tetragonal Ag<sub>2</sub>S<sub>4</sub>SiSr (I-42m), gap: HSE06, wavelength: 589, thickness: 500; an independent-particle absorption spectrum (r2SCAN+rVV10, shifted to HSE06's gap); calculated optical absorption edge minus bandgap: 1.43 eV; spread in the absorption edge across light polarizations: 0.19 eV; linear absorption coefficient at a wavelength of 589 nm: 0.00 per μm; theoretical maximum solar cell efficiency for a film 500 nm thick: 2.3 %; n at 589 nm: 2.52; double refraction for 589 nm light: 0.216
orthorhombic potassium iron phosphide (K<sub>2</sub>FeP<sub>2</sub>) (Ibam); r2SCAN; ΔH<sub>f</sub>: -0.44 eV per atom
Sr3CaSiI4 (C2/m); r2SCAN+rVV10; ΔH<sub>f</sub>: -1.45 eV per atom
cubic Al<sub>3</sub>As<sub>2</sub>Li<sub>3</sub>Sb<sub>2</sub> (F-43m); r2SCAN; crystal density: 3.72 g/cm³; cohesive energy per atom: 3.05 eV per atom